Computed values

When a Zn atom (bonded to 4 O; to 5 O without the defect; 2.21 Å from the defect) at interstitial H (charge -1; as a hydroxyl; nearest metals Zn at 2.2 Å, Zn at 2.3 Å, In at 2.5 Å, In at 2.6 Å and In at 2.7 Å) in amorphous InGaZnO4 quenched at 270 K/ps is calculated with r²SCAN (remark: such values missed their lab check; a learned potential made the glass; metals trap two of the electrons, and in HSE06 such forms are almost never as stable as charge +1; includes a lasting rearrangement of the glass), the zinc-67 quadrupolar coupling C_Q is -21.5 MHz and the quadrupolar asymmetry parameter ηQ is 0.63.